DFT results

Task: estimate the DFT-r2SCAN result for the recoil ejection of Zr from the surface of initially bare monoclinic ZrO2(-111), then modified (O replaced by 2 F: 3.0 per nm²) (kick along the outward normal to the Zr atom, which has 4 Zr-O and 3 Zr-F bonds to the surface and lies 1.76 Å below the highest atom, 1.33 nm² cell at 0 K).
Answer: mean length of its Zr-O bonds to the surface before the kick 2.10 Å, mean length of its Zr-F bonds to the surface before the kick 2.24 Å, pre-kick Bader charge of the kicked Zr 2.72 e, mean Bader charge on the bonded F neighbors before the kick -0.77 e and mean Bader charge on the bonded O neighbors before the kick -1.31 e